Within DFT (r2SCAN), WPt6Ga (P4/mmm) is found to have a zz component of the W electric-field-gradient tensor in its principal axis system of 0.95 ×10²¹ V/m² and a W-site field-gradient asymmetry parameter of 0.00.
Zn2Pt2Ti (No. 12) was studied in DFT (r2SCAN), where its zz component of the Pt electric-field-gradient tensor in its principal axis system equals -5.59 ×10²¹ V/m² and its Pt-site field-gradient asymmetry parameter equals 0.63.
Within DFT (r2SCAN), PdHgCsF5 (No. 74) is found to have a zz component of the Hg electric-field-gradient tensor in its principal axis system of 13.5 ×10²¹ V/m² and a Hg-site field-gradient asymmetry parameter of 0.49.
Within DFT (r2SCAN), Sn3AgPt4Ca2 (No. 115) is found to have a zz component of the Ag electric-field-gradient tensor in its principal axis system of -0.19 ×10²¹ V/m².
Within r2SCAN+rVV10, BiAuBa (No. 109) is found to have a zz component of the Au electric-field-gradient tensor in its principal axis system of 38.8 ×10²¹ V/m² and an Au-site field-gradient asymmetry parameter of 0.00.
GdPtSn (Pnma) was studied in DFT (r2SCAN), where its zz component of the Pt electric-field-gradient tensor in its principal axis system equals 10.2 ×10²¹ V/m² and its Pt-site field-gradient asymmetry parameter equals 0.55.
Within DFT (r2SCAN), Au2CuCa2 (No. 71) is found to have a zz component of the Au electric-field-gradient tensor in its principal axis system of 29.9 ×10²¹ V/m², an Au-site field-gradient asymmetry parameter of 0.20, an Au quadrupolar coupling magnitude of 395 MHz and a frequency of the uppermost Au NQR line of 199 MHz.
PtLa2Sr (No. 160) was studied in DFT (r2SCAN), where its zz component of the Sr electric-field-gradient tensor in its principal axis system equals 0.94 ×10²¹ V/m², its Sr-site field-gradient asymmetry parameter equals 0.00, its Sr quadrupolar coupling magnitude equals 6.97 MHz, its frequency of the uppermost Sr NQR line equals 1.16 MHz, its zz component of the Pt electric-field-gradient tensor in its principal axis system equals -4.62 ×10²¹ V/m² and its Pt-site field-gradient asymmetry parameter equals 0.00.
IrRuSc4 (No. 123) was studied in DFT (r2SCAN), where its zz component of the Ir electric-field-gradient tensor in its principal axis system equals 5.07 ×10²¹ V/m² and its Ir-site field-gradient asymmetry parameter equals 0.00.
Within DFT (r2SCAN), AuAg14Pd (No. 38) is found to have a zz component of the Au electric-field-gradient tensor in its principal axis system of -7.99 ×10²¹ V/m², an Au-site field-gradient asymmetry parameter of 0.01, an Au quadrupolar coupling magnitude of 106 MHz and a frequency of the uppermost Au NQR line of 52.8 MHz.
Within DFT (r2SCAN), Pt2CrV (No. 65) is found to have a zz component of the Pt electric-field-gradient tensor in its principal axis system of 3.54 ×10²¹ V/m² and a Pt-site field-gradient asymmetry parameter of 0.04.
Within DFT (r2SCAN), InPtRuZr (No. 119) is found to have a zz component of the Ru electric-field-gradient tensor in its principal axis system of 1.20 ×10²¹ V/m².
NbNiRuIr (Pmmm) was studied in DFT (r2SCAN), where its zz component of the Ir electric-field-gradient tensor in its principal axis system equals 11.9 ×10²¹ V/m², its Ir-site field-gradient asymmetry parameter equals 0.23, its Ir quadrupolar coupling magnitude equals 235 MHz and its frequency of the uppermost Ir NQR line equals 119 MHz.
Within DFT (r2SCAN), Au2Ag2Ca3 (No. 65) is found to have a zz component of the Au electric-field-gradient tensor in its principal axis system of 25.9 ×10²¹ V/m², an Au-site field-gradient asymmetry parameter of 0.77, an Au quadrupolar coupling magnitude of 342 MHz and a frequency of the uppermost Au NQR line of 187 MHz.
ScRhIrSn (I-4m2) was studied in DFT (r2SCAN), where its zz component of the Rh electric-field-gradient tensor in its principal axis system equals 1.14 ×10²¹ V/m².
AuHf4SiC2 (No. 187) was studied in DFT (r2SCAN), where its zz component of the Au electric-field-gradient tensor in its principal axis system equals -44.2 ×10²¹ V/m², its Au-site field-gradient asymmetry parameter equals 0.00, its Au quadrupolar coupling magnitude equals 585 MHz and its frequency of the uppermost Au NQR line equals 293 MHz.
NiPd2Pt (C2/m) was studied in DFT (r2SCAN), where its zz component of the Pt electric-field-gradient tensor in its principal axis system equals 3.46 ×10²¹ V/m² and its Pt-site field-gradient asymmetry parameter equals 0.45.
AgIr2La4 (No. 166) was studied in r2SCAN+rVV10, where its zz component of the Ir electric-field-gradient tensor in its principal axis system equals -3.07 ×10²¹ V/m², its Ir-site field-gradient asymmetry parameter equals 0.00, its Ir quadrupolar coupling magnitude equals 60.6 MHz, its frequency of the uppermost Ir NQR line equals 30.3 MHz and its zz component of the Ag electric-field-gradient tensor in its principal axis system equals 0.20 ×10²¹ V/m².
Au2SrSi2 (No. 139) was studied in DFT (r2SCAN), where its zz component of the Au electric-field-gradient tensor in its principal axis system equals -5.80 ×10²¹ V/m² and its Au-site field-gradient asymmetry parameter equals 0.00.
Ti4IrC2 (Cmcm) was studied in DFT (r2SCAN), where its zz component of the Ir electric-field-gradient tensor in its principal axis system equals -27.3 ×10²¹ V/m², its Ir-site field-gradient asymmetry parameter equals 0.17, its Ir quadrupolar coupling magnitude equals 538 MHz and its frequency of the uppermost Ir NQR line equals 271 MHz.
Pt2MnMg (No. 65) was studied in DFT (r2SCAN), where its zz component of the Pt electric-field-gradient tensor in its principal axis system equals 19.0 ×10²¹ V/m² and its Pt-site field-gradient asymmetry parameter equals 0.02.
Within DFT (r2SCAN), IrRhCaO6 (No. 163) is found to have a zz component of the Ir electric-field-gradient tensor in its principal axis system of 8.53 ×10²¹ V/m², an Ir-site field-gradient asymmetry parameter of 0.20, an Ir quadrupolar coupling magnitude of 168 MHz and a frequency of the uppermost Ir NQR line of 84.8 MHz.
Au6PtPdBa2 (No. 12) was studied in DFT (r2SCAN), where its zz component of the Pt electric-field-gradient tensor in its principal axis system equals -22.0 ×10²¹ V/m² and its Pt-site field-gradient asymmetry parameter equals 0.34.
Within DFT (r2SCAN), Pt4BaSi12 (No. 204) is found to have a zz component of the Pt electric-field-gradient tensor in its principal axis system of 5.99 ×10²¹ V/m² and a Pt-site field-gradient asymmetry parameter of 0.00.
AgPt2V (No. 123) was studied in DFT (r2SCAN), where its zz component of the Pt electric-field-gradient tensor in its principal axis system equals 13.1 ×10²¹ V/m² and its Pt-site field-gradient asymmetry parameter equals 0.27.
Within r2SCAN+rVV10, IrMgBr6 (No. 12) is found to have a zz component of the Ir electric-field-gradient tensor in its principal axis system of -26.3 ×10²¹ V/m² and an Ir-site field-gradient asymmetry parameter of 0.24.
Tl2Pt (No. 140) was studied in DFT (r2SCAN), where its zz component of the Pt electric-field-gradient tensor in its principal axis system equals -14.7 ×10²¹ V/m² and its Pt-site field-gradient asymmetry parameter equals 0.00.
AuCu2Zr3 (No. 99) was studied in DFT (r2SCAN), where its zz component of the Au electric-field-gradient tensor in its principal axis system equals -8.05 ×10²¹ V/m², its Au-site field-gradient asymmetry parameter equals 0.00, its Au quadrupolar coupling magnitude equals 106 MHz and its frequency of the uppermost Au NQR line equals 53.2 MHz.
Within DFT (r2SCAN), IrBaTl2O6 (No. 31) is found to have a zz component of the Ir electric-field-gradient tensor in its principal axis system of -19.6 ×10²¹ V/m², an Ir-site field-gradient asymmetry parameter of 0.18, an Ir quadrupolar coupling magnitude of 387 MHz and a frequency of the uppermost Ir NQR line of 195 MHz.
Pt2Co3V3 (No. 47) was studied in DFT (r2SCAN), where its zz component of the Pt electric-field-gradient tensor in its principal axis system equals -2.98 ×10²¹ V/m² and its Pt-site field-gradient asymmetry parameter equals 0.67.
Within DFT (r2SCAN), Pt2Mg5Y (No. 71) is found to have a zz component of the Pt electric-field-gradient tensor in its principal axis system of -7.91 ×10²¹ V/m² and a Pt-site field-gradient asymmetry parameter of 0.08.
Within DFT (r2SCAN), Sr2IrCuGa4 (Amm2) is found to have a zz component of the Ir electric-field-gradient tensor in its principal axis system of 16.6 ×10²¹ V/m², an Ir-site field-gradient asymmetry parameter of 0.02, an Ir quadrupolar coupling magnitude of 328 MHz, a frequency of the uppermost Ir NQR line of 164 MHz and a Cu-site field-gradient asymmetry parameter of 0.19.